Computed values

According to r²SCAN, the Ti2VCN2 (11-20) surface (P3m1) (7.4 Å thick) (remark: doubtful: it includes the strain energy of another functional's geometry) has a surface energy of 3.02 J/m2.